* monoclinic AgTeO2F [#11]: r²SCAN+rVV10 mean net atomic charge of Ag from Bader analysis 0.76 e, mean net atomic charge of Te from Bader analysis 2.38 e, mean net atomic charge of O from Bader analysis -1.19 e, mean net atomic charge of F from Bader analysis -0.76 e
* monoclinic Rb2Cu2GeCl6 [#12]: r²SCAN+SOC spin-orbit-induced spin splitting in the valence band 0.00 meV, α (VB spin splitting) 0.00 eV Å, conduction-band spin splitting Δc 0.00 meV, spin-splitting strength α in the conduction band 0.00 eV Å
* triclinic C12H17MnN3 [#2]: r²SCAN+rVV10 C 2p electron count per atom (filled states) 2.8, centre of gravity of the occupied C 2p states with respect to the top of the valence band -6.29 eV
* monoclinic Li2MnNpCl8 [#10]: r²SCAN+U+rVV10 enthalpy of formation -1.9 eV/atom
* trigonal Ti10Ga6C [#162]: r2SCAN meta-GGA principal EFG component Vzz at the Ga site 6.50 ×10²¹ V/m², EFG asymmetry parameter η at the Ga site 0.45, Ga quadrupolar coupling constant CQ (absolute value) 26.9 MHz, max. NQR freq. (Ga) 13.9 MHz, principal EFG component Vzz at the C site -0.39 ×10²¹ V/m², EFG asymmetry parameter η at the C site 0.00
* rhombohedral AgRhS2 [#160]: r2SCAN meta-GGA electron mass m* in the basal (ab) plane 0.32 mₑ, electron effective mass me* along the c direction 0.30 mₑ
* trigonal CaCeInCl6 [#163]: r²SCAN+U enthalpy of formation -2.3 eV/atom
* Na2Tl3OsO6 [C2/m]: r2SCAN meta-GGA product of resistivity and electron mean free path along the least favourable axis 155 ×10⁻¹⁶ Ω m², spin polarization P of the electric current 100 %
* trigonal RbKZrF6 [#163]: r²SCAN shifted to the HSE06 gap ordinary refractive index at 589 nm 1.40, real part of the refractive index for E ∥ c at 589 nm 1.39
* YMnInTe3 [Cmcm]: r2SCAN meta-GGA MFA critical temperature Tc 215 K, paramagnetic Curie–Weiss temperature -287 K, magnon band width 27 meV, maximum magnon velocity 18 km s⁻¹
* monoclinic ZnVF5 [#14]: HSE06 hybrid DFT magnitude of the largest V magnetic moment within atomic spheres 1.51 μ_B
* TlAg2PtBr8 [P-1]: r²SCAN+rVV10 volume per atom 28 Å^3/atom
* Ca2AgZn3Al4 [P-4m2]: r2SCAN meta-GGA imaginary dielectric function ε2 (interband only) at 3 eV 15, imaginary dielectric function ε2 (interband only) at 5 eV 4.9
* orthorhombic LaY2Mg3RhIr2 [#38]: r2SCAN meta-GGA calculated Eg^SOC 0.00 eV
* tetragonal MgInAlO4 [#91]: r²SCAN shifted to the HSE06 gap refractive index n (λ → ∞) 1.82, electronic dielectric constant 3.30, refractive index at a wavelength of 589 nm 1.85, birefringence in the long-wavelength limit 0.002, optical birefringence at 589 nm 0.001, Abbe no. 34
* SrHf4S8 [R-3m]: r2SCAN meta-GGA Fermi-level density of states 0.32 per eV per atom
* triclinic Co2P2O7 [#2]: r²SCAN+U mean net atomic charge of Co from Bader analysis 1.50 e, mean net atomic charge of P from Bader analysis 3.91 e, mean net atomic charge of O from Bader analysis -1.54 e
* cubic LiTaOsSi [#216]: r2SCAN meta-GGA r2SCAN gap without SOC 0.65 eV
* monoclinic Fe4NiPd3 [#12]: r2SCAN meta-GGA product of resistivity and electron mean free path along the least favourable axis 16.4 ×10⁻¹⁶ Ω m², spin polarization P of the electric current 68 %
* trigonal SbSeF [#156]: r²SCAN+rVV10 valence-band separation Ev1 − Ev2 1.31 eV
* monoclinic C10H8F6N8O [#9]: r²SCAN+rVV10 N 2p electron count per atom (filled states) 3.5, centre of gravity of the occupied N 2p states with respect to the top of the valence band -5.16 eV, F 2p electron count per atom (filled states) 5.2, centre of gravity of the occupied F 2p states with respect to the top of the valence band -6.33 eV
* cubic PaRu3H [#221]: r2SCAN meta-GGA unscreened Drude plasma energy 6.97 eV, lowest plasmon energy 12.26 eV, −ε1/ε2 at 633 nm 0.13, solar energy absorption of an opaque layer 36 %, T_vis of a 10 nm film 24 %, average imaginary part of the interband relative permittivity (800–2500 nm) 43
* monoclinic Ag5Al6 [#12]: r2SCAN meta-GGA mean net atomic charge of Ag from Bader analysis -0.56 e, mean net atomic charge of Al from Bader analysis 0.47 e
* tetragonal YPd2Pt [#123]: r2SCAN meta-GGA imaginary dielectric function ε2 (interband only) at 0.5 eV 6.7, imaginary dielectric function ε2 (interband only) at 0.75 eV 5.6, imaginary dielectric function ε2 (interband only) at 1 eV 6.3, imaginary dielectric function ε2 (interband only) at 1.25 eV 6.8, imaginary dielectric function ε2 (interband only) at 1.5 eV 12, imaginary dielectric function ε2 (interband only) at 2 eV 20